Calculated properties

LAK on r2SCAN geometries run on InGaZnO4 in the amorphous state, O atom (bonded to 1 In, 2 Ga and 1 Zn; 2.47 Å from the defect) at an O vacancy with one H 2.6 Å away (charge -1; as H on metal; the missing O was bonded to 1 In, 1 Ga and 1 Zn; the metals nearest to the vacant site are In at 1.5 Å, Ga at 1.6 Å, Ga at 2.6 Å, Ga at 3.5 Å and Ga at 3.6 Å) (remark: such values missed their lab check; a learned potential made the glass; the structure isn't a minimum in HSE06; metals trap two of the electrons, and in HSE06 such forms are almost never as stable as charge +1) finished: quadrupole coupling C_Q of ¹⁷O = 1.84 MHz